Within ωB97X-D3(BJ), the TS of the ligand exchange SiH2Cl2(g) + Al(CH3)3(g) → SiH2ClCH3(g) + Al(CH3)2Cl(g) (S = 0 pathway) is found to have a Si-Cl distance (breaking bond) of 2.33 Å, a Si-Cl Mayer bond order (breaking bond) of 0.64, a Al-C distance (breaking bond) of 2.14 Å, a Al-C Mayer bond order (breaking bond) of 0.49, a Si-C distance (forming bond) of 2.12 Å and a Si-C Mayer bond order (forming bond) of 0.70.

the TS of the ligand exchange NiCl2(g) + Si2H6(g) → NiHCl(g) + SiH3SiH2Cl(g) (triplet channel) was studied in ωB97X-D3(BJ), where its Si-Cl distance (forming bond) equals 2.29 Å and its Si-Cl Mayer bond order (forming bond) equals 0.69.